DFT results

## Zn7S3Te2Se2 (space group Imm2)
Stillinger-Weber (force field) results
cell volume per atom: 23.2 Å³/atom

## Pd2PtCu2 (space group Pm)
HSE06 results
cell volume per atom: 13.9 Å³/atom

## Cu3AgHg2Si2Se4Te4 (space group C2)
r²SCAN results
cell volume per atom: 26.2 Å³/atom

## ordered Ta0.25Nb0.75Ru (space group P4/mmm)
PBEsol results
cell volume per atom: 15.5 Å³/atom

## V2Mn3Al (space group P4/mmm)
PBEsol results
cell volume per atom: 11.7 Å³/atom

## CaCu2Al (space group R3m)
PBEsol results
cell volume per atom: 19.3 Å³/atom

## Au3Ag2BiIn2 (space group Fmmm)
HISS results
cell volume per atom: 20.4 Å³/atom

## Hf3Ir2RhAl3 (space group P-62m)
r2SCAN+rVV10 results
cell volume per atom: 16.8 Å³/atom